First-principles data

polar o-Hf0.5Zr0.5O2 with 18.8% of the cations replaced by Bi and 4.69% of the O sites left vacant as compensation, fully relaxed Hf13Zr13Bi6O61 supercell, one special quasi-random structure / HSE (remark: not checked against measurements) / theoretical band gap (counting any defect levels) 4.06 eV
monoclinic (P21/c) ZrO2, clamped to the polar phase's (101) plane at -1% biaxial strain, in its own lowest orientation / HSE06 on r2SCAN+rVV10 geometries (remark: not checked against measurements; the monoclinic phase is strongly distorted) / theoretical band gap 5.99 eV
rutile TiO2 with 1 Mg for Ti and 1 interstitial Mg in 16 formula units, lowest arrangement found, stress-free, space group Cm / r2SCAN+rVV10 (remark: not checked against measurements; the rutile cell can't hold a distortion that may lower it) / theoretical band gap 2.44 eV
perovskite (SrTiO3)_4 containing 1 Sr-site La and 1 Ti-site Al, lowest-energy arrangement considered, +3% biaxial epitaxial strain, (001) film, SG P1 / DD-PBE0 on r2SCAN+rVV10 geometries (remark: not checked against measurements; for one orientation of the dopants) / theoretical band gap 3.88 eV
perovskite SrTiO3 with 1 Zn_Ti and 2 Ta_Ti substitutions in 4 formula units, most stable configuration found, fully relaxed cell, P1 symmetry / DD-PBE0 on r2SCAN+rVV10 geometries (remark: not checked against measurements) / theoretical band gap 3.12 eV
polar orthorhombic HfO2 (space group 29) with a cation-site Si fraction of 6.25%, (111) film, +1% biaxial strain, Hf30Si2O64 SQS cell, homogeneous polarization switching via the tetragonal phase / HSE06 on r2SCAN+rVV10 geometries (remark: the tetragonal structure is distorted) / theoretical band gap (at the transition state) 6.06 eV
vacancy-compensated Mg-doped Hf0.5Zr0.5O2 in the antipolar Pbca structure, 3.12% Mg on cation sites, 1.56% V_O on O sites, polar-phase (111) in-plane lattice, ε_∥ = -1%, this phase in its lowest-energy epitaxial orientation, single quasirandom Zr16Hf15MgO63 supercell / DFT-LDA (remark: not checked against measurements) / theoretical band gap (counting any defect levels) 3.82 eV
Lu- and Nb-codoped o-ZrO2 (Pca2₁), Lu at 3.12% and Nb at 3.12% of the cation sublattice, stress-free, single Zr30LuNbO64 special quasirandom structure, collective polarization reversal through the nonpolar tetragonal intermediate / HSE06 on r2SCAN+rVV10 geometries / theoretical band gap (at the transition state) 4.85 eV
Ba-doped tetragonal (P42/nmc) Hf0.5Zr0.5O2 with Ba on 6.25% of cation sites and compensating vacancies on 3.12% of O sites, fully relaxed Hf15Zr15Ba2O62 supercell, one special quasi-random structure / GGA-PBEsol (remark: not checked against measurements; the tetragonal cell is distorted, and is tetragonal only on average) / theoretical band gap (counting any defect levels) 3.90 eV
polar orthorhombic (Pca21) HfO2 with Dy on 6.25% of the cation sites and compensating vacancies on 1.56% of the O sites, stress-free, one quasi-random Hf30Dy2O63 cell / HSE06 on r2SCAN+rVV10 geometries (remark: not checked against measurements; 4f levels left out) / theoretical band gap (counting any defect levels) 4.92 eV
polar o-Hf0.5Zr0.5O2 with 6.25% of the cations replaced by La and 1.56% of the O sites left vacant as compensation, polar-phase (001) in-plane lattice, ε_∥ = -1%, this phase in its lowest-energy epitaxial orientation, single quasirandom Hf15Zr15La2O63 supercell / HSE06 on r2SCAN+rVV10 geometries (remark: not checked against measurements) / theoretical band gap (counting any defect levels) 5.06 eV
polar orthorhombic (Pca21) Hf0.5Zr0.5O2 with Al on 6.25% of the cation sites, Ga on 6.25% of the cation sites and compensating vacancies on 3.12% of the O sites, stress-free, one quasi-random Hf14Zr14Al2Ga2O62 cell / r²SCAN (remark: not checked against measurements; the polar phase is strongly distorted) / theoretical band gap (counting any defect levels) 4.38 eV